* Ru(0001), with a quarter layer of O in hcp hollows (2×2), surface O atom (bonded to 3 Ru, and to Zr of the adsorbate; 0.2 Å above the adsorbate-free surface's top heavy atom) beside intact adsorbed ZrCl4, coverage 0.99 per nm²: RPBE ΔSCF on r2SCAN+rVV10 geometries (remark: its lab check passed, but had no case like this) O 1s core-level binding energy relative to E_F (calibrated against one experimental peak) 530.83 eV
* (101) surface of α-cristobalite SiO₂ with a single-silanol density of 4.9 nm⁻², surface O atom (bonded to H and Si, and to Hf of the adsorbate; level with the adsorbate-free surface's top heavy atom) beside the adsorbed product of the step O-Hf(OEt)3* + H2O → O-Hf(OH)(OEt)2* + EtOH (earlier: Hf(OEt)4 monomer binds at O-H and loses OEt as EtOH), adsorbate coverage of 0.61 per nm²: HSE06 ΔSCF on r2SCAN+rVV10 geometries (remark: its lab check passed, but had no case like this; the product may have lower forms) E_B(O 1s) (adsorbate-free surface E_vac = 0, calibrated to one experimental line) 539.47 eV, ΔE_B(O 1s) relative to the substrate line 1.52 eV
* hydroxyl-covered monoclinic HfO₂(-111) with OH densities of 2.3 nm⁻² (terminal) and 2.3 nm⁻² (bridging), O atom (in HMoO3; bonded to H and Mo) of the adsorbed product of the step O-MoO2Cl* + H2O → O-MoO2(OH)* + HCl (earlier: MoO2Cl2 binds at O-H and loses Cl as HCl), adsorbate coverage of 0.76 per nm²: r2SCAN ΔSCF on r2SCAN+rVV10 geometries (remark: its lab check passed, but had no case like this; the product may have lower forms) E_B(O 1s) (adsorbate-free surface E_vac = 0, calibrated to one experimental line) 537.48 eV, ΔE_B(O 1s) relative to the substrate line 2.27 eV, initial-state O 1s chemical shift referenced to the substrate signal 1.39 eV, O 1s final-state shift vs. the substrate line 0.88 eV
* bare, unpassivated amorphous InGaZnO₄, surface O atom (bonded to H, Ga and In; level with the adsorbate-free surface's top heavy atom) beside reacted acetic acid (split into C2H3O2 (on In and Zn) and H (on O)), adsorbate coverage of 0.86 per nm²: PBEsol ΔSCF on r2SCAN+rVV10 geometries (remark: its lab check passed, but had no case like this; one small patch, and a learned potential made the glass; other products may be lower) E_B(O 1s) (adsorbate-free surface E_vac = 0, calibrated to one experimental line) 538.56 eV, ΔE_B(O 1s) relative to the substrate line 2.47 eV
* bare, unpassivated (0001) surface of the α polymorph of Al₂O₃, surface O atom (bonded to 2 Al, and to Si of the adsorbate; 0.1 Å above the adsorbate-free surface's top heavy atom) beside the adsorbed product of the step SiMe2(NMe2)2 → SiMe2(NMe2)* + NMe2*, adsorbate coverage of 0.73 per nm²: HSE06 ΔSCF on r2SCAN+rVV10 geometries (remark: its lab check passed, but had no case like this; the product may have lower forms) E_B(O 1s) (adsorbate-free surface E_vac = 0, calibrated to one experimental line) 536.93 eV, ΔE_B(O 1s) relative to the substrate line 1.69 eV
* bare TiN(100) surface, O atom (in OH; bonded to H, and to Ti of the surface; donating an H bond to O) of reacted MeSO3H (split into CH3O2S (on Ti) and OH (on Ti)), adsorbate coverage of 0.86 per nm²: RPBE ΔSCF on r2SCAN+rVV10 geometries (remark: its lab check passed, but had no case like this; other products may be lower) O 1s core-level binding energy relative to E_F (calibrated against one experimental peak) 530.78 eV
* bare NiAl(110), O atom (bonded to 2 Al and Ni of the surface) of reacted N2O (split into N2 (on Ni) and O (on Al and Ni)), coverage 1.08 per nm²: r2SCAN ΔSCF on r2SCAN+rVV10 geometries (remark: its lab check passed, but had no case like this; other products may be lower) O 1s core-level binding energy relative to E_F (calibrated against one experimental peak) 529.79 eV
* bare RuAl(110) surface, O atom (in CO; bonded to C) of reacted Cr(CO)6 (split into C5CrO5 (on Al and Ru) and CO (on Al and Ru)), adsorbate coverage of 1.00 per nm²: PBEsol ΔSCF on r2SCAN+rVV10 geometries (remark: its lab check passed, but had no case like this; other products may be lower) O 1s core-level binding energy relative to E_F (calibrated against one experimental peak) 530.85 eV
* metal–insulator–metal stack of o-Hf₀.₅Zr₀.₅O₂ and two W(001) contacts, enriched in oxygen by 6.0 atoms per nm², O atom (bonded to 1 W at 2.05 Å and 2 Zr at 2.14 to 2.19 Å; 2.6 Å from the defect's centre; 2.0 Å into the orthorhombic Hf0.5Zr0.5O2 from the electrode's outer plane that the polarization points towards) at H on O's site (1.1 Å outside the electrode's outer plane that the polarization points towards) in a stack: LAK ΔSCF on r2SCAN geometries (remark: atoms' shifts narrowly missed their lab check; one small model of the interface; the stack has a lower, rebuilt form; includes a wider rearrangement of the stack; the oxide's binding energies are probably too high) O 1s core-level binding energy referenced to E_F and calibrated against one experimental peak 530.36 eV
* H/4H-SiC(0001) (1 ML, atop Si), O atom (bonded to C and Si of the surface) of adsorbed atomic O, adsorbate coverage of 1.02 per nm²: PBEsol ΔSCF on r2SCAN+rVV10 geometries (remark: at best metastable, as a reacted form is lower; a bond of the surface opens) E_B(O 1s) (adsorbate-free surface E_vac = 0, calibrated to one experimental line) 536.88 eV
* adsorbate-free Y₂O₃(111) in the bixbyite structure, surface O atom (bonded to 3 Y; 0.3 Å below the surface's top heavy atom; one of 12 alike): HSE06 ΔSCF on r2SCAN+rVV10 geometries (remark: its lab check passed, but had no case like this) O 1s BE (vs. E_vac, one-point calibration to experiment) 533.01 eV, ΔE_B(O 1s) relative to the substrate line -0.74 eV
* Si₀.₅Ge₀.₅(100) with OH and H coadsorbed at the Si and Ge sites, respectively, of every dimer, on alternate sides of the row, O atom (in ClMoO2; bonded to Mo; accepting an H bond from O; one of 2 alike) of the adsorbed product of the step O-H* + MoO2Cl2 → O-MoO2Cl* + HCl, adsorbate coverage of 0.82 per nm²: r2SCAN ΔSCF on r2SCAN+rVV10 geometries (remark: its lab check passed, but had no case like this; one random arrangement of the alloy; the product may have lower forms; less sure, as electrons probably drifted into a level that the hole pulls down) E_B(O 1s) (adsorbate-free surface E_vac = 0, calibrated to one experimental line) 535.50 eV
* MIM structure with a monoclinic ZrO₂(010) dielectric, TiN(001) electrodes and 5.5 × 10¹⁴ cm⁻² of excess O, added O atom (bonded to 1 Ti at 1.76 Å and 1 Zr at 2.00 Å with an angle of 135°; 1.8 Å into the monoclinic ZrO2(010) from the electrode's outer plane) at interstitial O (1.8 Å into the monoclinic ZrO2(010) from the electrode's outer plane) in a stack: LAK ΔSCF on r2SCAN geometries (remark: atoms' shifts narrowly missed their lab check; one small model of the interface; includes a wider rearrangement of the stack; the oxide's binding energies are probably too high) O 1s core-level binding energy referenced to E_F and calibrated against one experimental peak 529.34 eV
* adsorbate-free Cu(111), O atom (in CO; bonded to C) of reacted Cr(CO)6 (split into C5CrO5 (on Cu) and CO (on Cu)), adsorbate coverage of 1.14 per nm²: r2SCAN ΔSCF on r2SCAN+rVV10 geometries (remark: its lab check passed, but had no case like this; other products may be lower) O 1s core-level binding energy relative to E_F (calibrated against one experimental peak) 532.68 eV
* O-covered Mo(110) (0.50 ML, threefold sites, 2×1), surface O atom (bonded to 3 Mo, and to Al of the adsorbate; 0.2 Å above the adsorbate-free surface's top heavy atom) beside intact adsorbed AlCl3, adsorbate coverage of 0.89 per nm²: r2SCAN ΔSCF on r2SCAN+rVV10 geometries (remark: its lab check passed, but had no case like this; at best metastable, as a reacted form is lower) O 1s core-level binding energy relative to E_F (calibrated against one experimental peak) 531.09 eV
* bare cubic TaN(100), distorted, O atom (bonded to H and C, and to Ta of the surface) of intact adsorbed iPrOH, coverage 0.65 per nm²: PBEsol ΔSCF on r2SCAN+rVV10 geometries (remark: its lab check passed, but had no case like this; the thin slab distorts; the surface is metastable, as it has a lower form; the slab is probably too thin, so it may be 0.4 eV off) O 1s core-level binding energy relative to E_F (calibrated against one experimental peak) 534.29 eV
* adsorbate-free Co(0001), O atom (bonded to O, and to 2 Co of the surface) of intact adsorbed O2, adsorbate coverage of 1.19 per nm²: r2SCAN ΔSCF on r2SCAN+rVV10 geometries (remark: at best metastable, as a reacted form is lower) O 1s core-level binding energy relative to E_F (calibrated against one experimental peak) 530.75 eV
* Pt/a-HfO₂/Pt junction with (111)-oriented electrodes, O atom (bonded to 4 Hf at 2.12 to 2.25 Å; 5.2 Å into the amorphous HfO2 from the electrode's outer plane) in a stack: LAK ΔSCF on r2SCAN geometries (remark: atoms' shifts narrowly missed their lab check; one small model of the interface; the stack has a lower, rebuilt form; the oxide's binding energies are probably too high) O 1s core-level binding energy referenced to E_F and calibrated against one experimental peak 529.28 eV
* HfO₂/SiO₂/strained-Si₀.₇₅Ge₀.₂₅(001) stack (Si in-plane lattice parameter), mean line of the regular O atoms inside the amorphous HfO2 in a stack: r2SCAN ΔSCF on HSE06 geometries (remark: one small model of the interface; the alloy is an ordered stand-in; includes this model's interface dipole) O 1s BE referenced to the Si₀.₇₅Ge₀.₂₅ VBM (calibrated to a single experimental peak) 531.14 eV
* MIM structure with a monoclinic HfO₂(010) dielectric, TiN(001) electrodes and 7.5 × 10¹⁴ cm⁻² of excess O, O atom (bonded to 2 Ti at 1.87 to 1.98 Å and 1 Hf at 2.03 Å; 1.6 Å into the monoclinic HfO2(010) from the electrode's outer plane) in a stack: r2SCAN ΔSCF (remark: atoms' shifts narrowly missed their lab check; one small model of the interface; the oxide's binding energies are probably too high) O 1s core-level binding energy referenced to E_F and calibrated against one experimental peak 529.82 eV
* Ir(111)-(2×2) with 0.25 ML of O in fcc sites, surface O atom (bonded to H, and to Si of the adsorbate; 2.1 Å above the adsorbate-free surface's top heavy atom) beside reacted SiH3 (split into Si (on Ir and O), OH (with O from the slab, with no bond to the surface) and 2 × H (on Ir)), adsorbate coverage of 0.98 per nm²: RPBE ΔSCF on r2SCAN+rVV10 geometries (remark: its lab check passed, but had no case like this; other products may be lower) O 1s core-level binding energy relative to E_F (calibrated against one experimental peak) 532.49 eV
* hydroxylated monoclinic ZrO2(-111), with 4.5 bridging OH per nm², O atom (bonded to H and C, and to Zr of the surface; donating an H bond to O) of intact adsorbed iPrOH, coverage 0.75 per nm²: HSE06 ΔSCF on r2SCAN+rVV10 geometries (remark: its lab check passed, but had no case like this; a bond of the surface opens) E_B(O 1s) (adsorbate-free surface E_vac = 0, calibrated to one experimental line) 537.05 eV, ΔE_B(O 1s) relative to the substrate line 2.41 eV
* NiSi(010) (clean surface, Pnma indexing, b = shortest axis), O atom (bonded to H and O, and to Si of the surface) of intact adsorbed H2O2, adsorbate coverage of 0.89 per nm²: PBEsol ΔSCF on r2SCAN+rVV10 geometries (remark: its lab check passed, but had no case like this; the thin slab distorts; the surface is metastable, as it has a lower form; at best metastable, as a reacted form is lower) O 1s core-level binding energy relative to E_F (calibrated against one experimental peak) 533.61 eV